Computed values

| Compound | Case | Theory | Remark | Result |
|---|---|---|---|---|
| gas-phase H₂O activation by Pt(CH₃)₂ through oxidative addition to yield PtH(CH₃)₂(OH) | - | CCSD(T)//ωB97X-D3(BJ) | the same calculation in ωB97M-V missed its lab check on activation energies; its basis overbinds saddles with such heavy atoms, so the barrier is probably too low | enthalpy barrier at 298 K with respect to the free reactants on the singlet potential energy surface 67.7 kJ/mol |
| the gas-phase reaction ZnCl(NHiPr) → ZnHCl + HN=CMe2 | - | ωB97M(2)//PBE0-D3(BJ) | not checked against measurements | enthalpy of activation, ΔH‡, at T = 298 K for one step 164.6 kJ/mol |
| gas-phase reaction CH3CH2SH + Si(OH)(OSiH3)3 → H2O + Si(OSiH3)3(SCH2CH3) | second reactant: a molecular model of a lone silanol; surface modeled: silica | r2SCAN-D4//ωB97X-D3(BJ) | not checked against measurements | enthalpy barrier at 298 K with respect to the free reactants on the singlet potential energy surface 123.9 kJ/mol |
| gas-phase reaction RuHF4 → RuF3 + HF | - | PBE0-D3(BJ) | not checked against measurements; a lower saddle may have been missed | enthalpy of activation, ΔH‡, at T = 298 K for one step 64.4 kJ/mol; ΔS^‡ for one step at 298 K, 1 bar 12 J/(mol K) |
| gas-phase reaction Sb(OMe)3 → SbH(OMe)2 + HCHO | - | PBE0-D3(BJ) | not checked against measurements | enthalpy of activation, ΔH‡, at T = 298 K for one step 182.3 kJ/mol; ΔS^‡ for one step at 298 K, 1 bar -9 J/(mol K) |
| the gas-phase ligand exchange Ni(CH2CHCH2)Cp + SiH3N(CH3)2 → Ni(N(CH3)2)Cp + SiH3CH2CHCH2 | - | r2SCAN-D4//ωB97X-D3(BJ) | not checked against measurements | Δ‡H at 298 K (triplet PES, referenced to separated reactants) 137.7 kJ/mol |
| gas-phase oxidative addition CoCp(CO) + H2O → CoHCp(OH)(CO) | - | ωB97M-V//ωB97X-D3(BJ) | this method missed its lab check on activation energies | enthalpy barrier at 298 K with respect to the free reactants on the singlet potential energy surface 109.6 kJ/mol |
| gas-phase reaction SiH3(tBu) → SiH4 + Me2C=CH2 | - | r2SCAN-D4//PBE0-D3(BJ) | not checked against measurements | enthalpy of activation, ΔH‡, at T = 298 K for one step 338.8 kJ/mol |
| gas-phase protolysis Rh(MeCp)(chd) + HCl → Rh(chd)Cl + MeCpH | MeCpH: 1-methylcyclopentadiene, chd: 1,3-cyclohexadiene | PBE0-D3(BJ)//ωB97X-D3(BJ) | the same calculation in ωB97M-V missed its lab check on activation energies; the saddle lies below the separated products | enthalpy barrier at 298 K with respect to the free reactants on the singlet potential energy surface 76.8 kJ/mol |
| gas-phase reaction SnMe(NMe2)3 + HF → SnF(NMe2)3 + CH4 | - | ωB97M(2)//PBE0-D3(BJ) | not checked against measurements; the barrier from the reactants' complex may be much higher | one-step barrier height in enthalpy at 298 K with respect to the free reactants 89.4 kJ/mol |
| the gas-phase reaction Al(CH2CHCH2)I2 → AlHI2 + CH2CCH2 | - | CCSD(T)//PBE0-D3(BJ) | the same calculation in ωB97M-V missed its lab check on main-group barriers | ΔH‡ at 298 K for one step 188.3 kJ/mol |
| gas-phase reaction NH3 + cyclo[OSiH2OSiH2OSiH2OSiH2] → NH2SiH2OSiH2OSiH2OSiH2OH | second reactant: a molecular model of a siloxane ring of four Si; surface modeled: silica | PW6B95-D3(BJ)//ωB97X-D3(BJ) | not checked against measurements | enthalpy barrier at 298 K with respect to the free reactants on the singlet potential energy surface 116.4 kJ/mol |
| the gas-phase oxidative addition Rh(acac)(cod) + HI → RhH(acac)(cod)I | acac: acetylacetonate, cod: 1,5-cyclooctadiene | PW6B95-D3(BJ)//ωB97X-D3(BJ) | the same calculation in ωB97M-V missed its lab check on activation energies | enthalpy barrier at 298 K with respect to the free reactants on the singlet potential energy surface 7.2 kJ/mol |
| protolytic ligand substitution of TiCl₄(g) with CH₃CH(CH₃)OH(g) that produces Ti(CH₃CH(CH₃)O)Cl₃(g) and releases HCl(g) | - | PW6B95-D3(BJ)//ωB97X-D3(BJ) | the same calculation in ωB97M-V missed its lab check on activation energies | enthalpy barrier at 298 K with respect to the free reactants on the singlet potential energy surface 12.3 kJ/mol |
| the gas-phase reaction CH3C(O)OH + SiF(OSiH3)3 → HF + Si(OSiH3)3(OC(O)(CH3)) | second reactant: a molecular model of a fluoride; surface modeled: silica | r2SCAN-D4//ωB97X-D3(BJ) | not checked against measurements; the saddle lies below the separated products | enthalpy barrier at 298 K with respect to the free reactants on the singlet potential energy surface 36.3 kJ/mol |
| gas-phase reaction SiCl(CH3)3 + cyclo[OSiH2OSiH2OSiH2] → Si(CH3)3(OSiH2OSiH2OSiH2Cl) | second reactant: a molecular model of a siloxane ring of three Si; surface modeled: silica | PW6B95-D3(BJ)//ωB97X-D3(BJ) | not checked against measurements; part of the path wasn't followed, so the barrier may be higher | enthalpy barrier at 298 K with respect to the free reactants on the singlet potential energy surface 134.8 kJ/mol |
| gas-phase reaction TaCl4(O2CH) → TaHCl4 + CO2 | - | PBE0-D3(BJ) | not checked against measurements | enthalpy of activation, ΔH‡, at T = 298 K for one step 134.4 kJ/mol; ΔS^‡ for one step at 298 K, 1 bar 6 J/(mol K) |
| gas-phase reaction Mo(cyclo[CH2CHCHCHCHCHCH])(CO)2 + B(OH)(OSiH3)2 → MoH(cyclo[CH2CHCHCHCHCHCH])(OB(OSiH3)2)(CO)2 | second reactant: a molecular model of boron's hydroxyl; surface modeled: silica | r2SCAN-D4//ωB97X-D3(BJ) | not checked against measurements | enthalpy barrier at 298 K with respect to the free reactants on the singlet potential energy surface -17.4 kJ/mol |
| gas-phase abstraction reaction of WOCl₄ with CH₃ to give WOCl₃ and CH₃Cl | - | ωB97M-V//ωB97X-D3(BJ) | this method missed its lab check on activation energies; strong spin-orbit coupling is left out | doublet TS enthalpy relative to isolated reactants (T = 298 K) 11.9 kJ/mol |
| gas-phase reaction CH3CH2OH + SiH(NH2)3 → H2 + Si(NH2)3(OCH2CH3) | second reactant: a molecular model of a hydride on nitride; surface modeled: silicon nitride | CCSD(T)//ωB97X-D3(BJ) | not checked against measurements | enthalpy barrier at 298 K with respect to the free reactants on the singlet potential energy surface 106.4 kJ/mol |
| gas-phase reaction ZrF4 + H2O → ZrF3(OH) + HF | - | r2SCAN-D4//PBE0-D3(BJ) | not checked against measurements; the saddle lies below the separated products; the barrier from the reactants' complex may be much higher | one-step barrier height in enthalpy at 298 K with respect to the free reactants -0.6 kJ/mol |
| the gas-phase reaction MoF6 + H2 → MoHF5 + HF | - | CCSD(T)//PBE0-D3(BJ) | not checked against measurements | one-step barrier height in enthalpy at 298 K with respect to the free reactants 171.1 kJ/mol |
| the gas-phase reaction Y(vinyl)3 → YH(vinyl)2 + C2H2 | - | ωB97M-V//PBE0-D3(BJ) | not checked against measurements; the saddle lies below the separated products | enthalpy of activation, ΔH‡, at T = 298 K for one step 148.7 kJ/mol; single-step Gibbs free energy barrier at 298 K and 1 bar 150 kJ/mol; single-step Gibbs free energy barrier at 500 K and 1 bar 150 kJ/mol; single-step Gibbs free energy barrier at 700 K and 1 bar 149 kJ/mol |
| gas-phase reaction Ru(EtCp)(dmpd) + Si(NH2)4 → Ru(NHSi(NH2)3)(EtCp) + Hdmpd | second reactant: a molecular model of an amino group; surface modeled: silicon nitride; Hdmpd: 2,4-dimethyl-1,3-pentadiene, dmpd: 2,4-dimethylpentadienyl | r2SCAN-D4//ωB97X-D3(BJ) | not checked against measurements; the saddle lies below the separated products | enthalpy barrier at 298 K with respect to the free reactants on the singlet potential energy surface 73.0 kJ/mol |
| gas-phase reaction NbMe5 + H2O → NbMe4(OH) + CH4 | - | ωB97M(2)//PBE0-D3(BJ) | not checked against measurements; the barrier from the reactants' complex may be much higher | one-step barrier height in enthalpy at 298 K with respect to the free reactants 13.6 kJ/mol |
| gas-phase reaction HfCpCl3 + SiH(OSiH3)3 → Hf(Si(OSiH3)3)Cl3 + CpH | second reactant: a molecular model of a hydride; surface modeled: silica | PBE0-D3(BJ)//ωB97X-D3(BJ) | not checked against measurements; the saddle lies below the separated products; another of the model's groups binds in the highest saddle, which may lie too low | enthalpy barrier at 298 K with respect to the free reactants on the singlet potential energy surface 217.5 kJ/mol |
| gas-phase protolysis ScCp3 + HI → ScCp2I + CpH | - | r2SCAN-D4//ωB97X-D3(BJ) | the same calculation in ωB97M-V missed its lab check on activation energies | enthalpy barrier at 298 K with respect to the free reactants on the singlet potential energy surface -3.8 kJ/mol |
| the gas-phase oxidative addition RuCl2(CO)2 + NH3 → RuH(NH2)Cl2(CO)2 | - | CCSD(T)//ωB97X-D3(BJ) | the same calculation in ωB97M-V missed its lab check on activation energies; its basis overbinds saddles with such heavy atoms, so the barrier is probably too low | enthalpy barrier at 298 K with respect to the free reactants on the singlet potential energy surface 60.3 kJ/mol |
| the gas-phase protolysis GeCl4 + CH3OH → GeCl3OCH3 + HCl | - | PW6B95-D3(BJ)//ωB97X-D3(BJ) | the same calculation in ωB97M-V missed its lab check on activation energies | enthalpy barrier at 298 K with respect to the free reactants on the singlet potential energy surface 70.6 kJ/mol |
| gas-phase reaction CoCp2 + HF → CoCpF + CpH | - | ωB97M(2)//PBE0-D3(BJ) | not checked against measurements; the saddle lies below the separated products; far from the other functionals; a ground state's spin is unsure; the products need a change of spin; the barrier from the reactants' complex may be much higher | one-step barrier height in enthalpy at 298 K with respect to the free reactants 144.7 kJ/mol |
| gas-phase reaction SiH3(nBu) → SiH4 + C4H8 | C4H8: 1-butene | ωB97M(2)//PBE0-D3(BJ) | not checked against measurements | enthalpy of activation, ΔH‡, at T = 298 K for one step 318.0 kJ/mol |
| gas-phase reaction SiH3(CF3) → SiH2 + CHF3 | - | r2SCAN-D4//PBE0-D3(BJ) | the same calculation in ωB97M-V missed its lab check | enthalpy of activation, ΔH‡, at T = 298 K for one step 279.9 kJ/mol |